Simulation summary

Within hybrid DFT (HSE06), Mg3FeO4 (P21/m) is found to have a sizes of the largest moments within atomic spheres (Fe) of 3.42 μB and a sizes of the largest moments within atomic spheres (O) of 0.12 μB.